{"compound": "Ba2Au3Ge", "space_group": "Imm2", "method": "r²SCAN", "density of states within about 0.2 eV of the Fermi level [states/eV per atom]": 0.460}
{"compound": "Nb-Cu compound Nb8Cu", "space_group": "I4/mmm, tetragonal", "method": "r²SCAN", "density of states within about 0.2 eV of the Fermi level [states/eV per atom]": 0.998}